{"compound": "HfZrC", "space_group": "R3m", "method": "DFT (PBEsol)", "resistivity at 300 K [μΩ cm]": 22}
{"compound": "TaMo3", "space_group": "P4/mmm", "system": "on the lattice of WMo3", "method": "DFT (PBEsol)", "resistivity at 300 K [μΩ cm]": 4}
{"compound": "Rb", "space_group": "Im-3m", "system": "+1.6% biaxial strain in the (111) plane", "method": "r2SCAN meta-GGA", "resistivity at 300 K [μΩ cm]": 6, "measured": "unstrained Rb (bcc, Im-3m): resistivity 12.5 μΩ cm (293 K)"}
{"compound": "tetragonal zirconium dihydride", "system": "-3.6% uniaxial strain along [100], other dimensions held", "method": "r2SCAN meta-GGA", "resistivity at 300 K [μΩ cm]": 17}
{"compound": "MAX-phase Ti2CGa", "method": "DFT (PBEsol)", "resistivity at 300 K [μΩ cm]": 14}
{"compound": "Ti2NbCN2", "space_group": "I4/mmm", "system": "on the lattice of Ti2HfCN2", "method": "DFT (PBEsol)", "resistivity at 300 K [μΩ cm]": 24}
{"compound": "body-centered cubic sodium", "system": "+1% biaxial strain in the (110) plane", "method": "DFT (PBEsol)", "resistivity at 300 K [μΩ cm]": 4, "measured": "unstrained Na (bcc, Im-3m): resistivity 4.76 μΩ cm"}
{"compound": "Mo", "space_group": "Im-3m", "system": "+2.25% shear strain between [110] and [001]", "method": "r2SCAN meta-GGA", "resistivity at 300 K [μΩ cm]": 5, "measured": "unstrained Mo (bcc, Im-3m): resistivity 5.2 μΩ cm (273 K)"}
{"compound": "B2 ZrRu", "space_group": "Pm-3m", "method": "r2SCAN meta-GGA", "resistivity at 300 K [μΩ cm]": 6}
{"compound": "Mo2RhPt", "space_group": "P4mm", "method": "DFT (PBEsol)", "resistivity at 300 K [μΩ cm]": 13}
{"compound": "B2 cobalt aluminide", "space_group": "Pm-3m", "system": "+2.25% biaxial strain in the (111) plane, other dimensions held", "method": "DFT (PBEsol)", "resistivity at 300 K [μΩ cm]": 4, "measured": "unstrained CoAl (Pm-3m): resistivity 16.6 μΩ cm"}
{"compound": "TaVMoP3", "space_group": "P3m1", "method": "DFT (PBEsol)", "resistivity at 300 K [μΩ cm]": 23}